{"formula": "aqueous [Si(C2O4)2(H2O)2]", "case": "octahedral, singlet, ligand bound by 4 carboxyl O; ligand, in any protonation state: oxalate", "xc": "B3LYP-D4/C-PCM with no outer waters", "shortest bond length from Si to the ligand's carboxyl O [Å]": 1.737, "longest bond length from Si to the ligand's carboxyl O [Å]": 1.764, "bond length from Si to water [Å]": 1.859}